{"compound": "cubic Cu6CrO8", "space_group": "Fm-3m", "system": "element: Cr", "method": "harmonic phonons (r2SCAN+U, with PBEsol+U's Born charges)", "r2SCAN+U rms vibrational amplitude of Cr per Cartesian direction at 0 K [Å]": 0.0385, "r2SCAN+U rms vibrational amplitude of Cr per Cartesian direction at 298 K [Å]": 0.066}